formula & theory & remark & log10 of an upper bound on the high-pressure-limit rate coefficient in cm³ molecule⁻¹ s⁻¹ at 100 °C & log10 of an upper bound on the high-pressure-limit rate coefficient in cm³ molecule⁻¹ s⁻¹ at 200 °C & log10 of an upper bound on the high-pressure-limit rate coefficient in cm³ molecule⁻¹ s⁻¹ at 300 °C & log10 of an upper bound on the high-pressure-limit rate coefficient in cm³ molecule⁻¹ s⁻¹ at 400 °C \\
\hline
the gas-phase ligand exchange TiHBr3 + AlH3 → TiH2Br2 + AlH2Br & collision-limit rate theory on PBE0-D3(BJ)//ωB97X-D3(BJ) & not checked against measurements; no saddle was found, and the real rate may be far lower; the pair may be trapped as a complex & -13.7 & -12.4 & -11.6 & -11.0 \\
vapor-phase conversion of TaH$_3$(CH$_3$O)$_2$ and BH$_3$ into TaH$_4$(CH$_3$O) and BH$_2$OCH$_3$ by exchange of ligands & collision-limit rate theory on r²SCAN-D4//ωB97X-D3(BJ) & not checked against measurements; no saddle was found, and the real rate may be far lower; the pair may be trapped as a complex & -16.0 & -14.3 & -13.1 & -12.3 \\